First-principles data

compound, symmetry, system, functional, remark, result
NiSe₄Y₅, I4/m, +2.4% biaxial strain in the (001) plane, r²SCAN, -, volume per atom 24.8 A^3/atom
CCoReSi₂Y₂, Cm, -, PET-OMat-S (machine-learned potential), without LO-TO splitting, top zone-centre optical mode 882 cm-1
PSb₂Sc₄Se, P4/mmm, -, GGA-PBEsol, -, density of electronic states g(E) within roughly 0.2 eV on either side of the Fermi level 0.276 states/eV per atom; G_VRH 48.69 GPa; polycrystalline Young's modulus (Hill) 122.1 GPa; elastic stiffness coefficient c11 193.5 GPa; elastic stiffness coefficient c12 26.44 GPa; elastic stiffness coefficient c13 27.76 GPa
Au2WS4, I-42m, -, rev-vdW-DF2, -, density ρ 7.151 g/cc; average nearest-neighbor distance 2.336 Å; unit-cell parameter a 5.750 Å; mean distance between the gold site and the 4 closest atoms 2.493 Å
Ba2UP2O10, C2/m, "+2.25% biaxial strain in the (100) plane, other dimensions held", r²SCAN, -, E(ε) − E(0) 5.156 meV/atom; average in-plane stress (tensile positive) 2.205 GPa
anticotunnite Li₂O, -, at 4 GPa, MVS, -, hole effective mass (harmonic mean over directions) 1.557 m_e
N₆Sb₄Se, Pnnm, -, r²SCAN+D4, -, hole effective mass (harmonic mean over directions) 1.725 m_e
BiK₄Na₂Sb, P6̄m2, -3.6% uniaxial strain along [1-100], PBE0, -, calculated smallest valence-to-conduction band gap at the same k-point 1.173 eV
WNi3, P21/m, -, EAM (force field), doubtful: it relaxed to a cell whose proportions differ from the given one's by over 8%; without LO-TO splitting, top zone-centre optical mode 333 cm-1
MoW₆, C2/m, -, GFN1-xTB (tight binding), -, volume per atom 17.3 A^3/atom
Cl₂Sr₂Te, R3̄m, -, HSE06+D3, -, density ρ 3.616 g/cc; average nearest-neighbor distance 3.006 Å; unit-cell parameter a 4.560 Å; cell parameter along the c axis 28.60 Å; mean distance between the chlorine site and the 3 closest atoms 2.932 Å
ordered SnS₁.₅Te₀.₅, P3m1, -, HSE06+D3(BJ), -, density of electronic states g(E) within roughly 0.2 eV on either side of the Fermi level 0.175 states/eV per atom
HfTi2PdNi3Sb4, Pm, -, MACE-MPA-0 (machine-learned potential), without LO-TO splitting, top zone-centre optical mode 234 cm-1
Pd6NiAu, P4/mmm, spins alternating (110) planes, r²SCAN, -, volume per atom 14.8 A^3/atom
CoInAlSe4, I-4, -, GGA-PBEsol, -, conduction-band effective mass 0.97 m_e
MoTi₂V₃, R3̄m, -, HSE, -, density of electronic states g(E) within roughly 0.2 eV on either side of the Fermi level 1.002 states/eV per atom; G_VRH 47.55 GPa; polycrystalline Young's modulus (Hill) 131.3 GPa; elastic stiffness coefficient c11 236.6 GPa; elastic stiffness coefficient c12 159.8 GPa; elastic stiffness coefficient c13 134.0 GPa
Ag₃CuRu₂, Amm2, +0.75% biaxial strain in the (001) plane, CHGNet 0.3.0 (machine-learned potential), -, E(ε) − E(0) 1.054 meV/atom; average in-plane stress (tensile positive) 1.416 GPa
MgCo2F6, P-31m, -, LDA, -, volume per atom 10.4 A^3/atom
CoPdTi₂, P4/mmm, -, r²SCAN+rVV10, -, E_form -0.41 eV/atom
NiTiZn₅, P4/mmm, +2.4% biaxial strain in the (001) plane, GGA-PBEsol, -, volume per atom 14.5 A^3/atom
S₆SnTaTi, P3m1, "+1% uniaxial strain along [11-20], other dimensions held", HSE06+D3(BJ), -, density of electronic states g(E) within roughly 0.2 eV on either side of the Fermi level 0.230 states/eV per atom; E(ε) − E(0) 0.941 meV/atom; uniaxial stress σ (positive in tension) 1.596 GPa
Lu₂NaNbO₆, P2₁/c, -, GGA-PBEsol, doubtful, hole effective mass (harmonic mean over directions) 4.457 m_e
GeO₄Pb₂, P2₁/c, -, GGA-PBEsol, -, calculated smallest valence-to-conduction band gap at the same k-point 2.644 eV
F₄MgPb, Cmcm, on the lattice of BaMgF4, B1WC, -, calculated smallest valence-to-conduction band gap at the same k-point 6.513 eV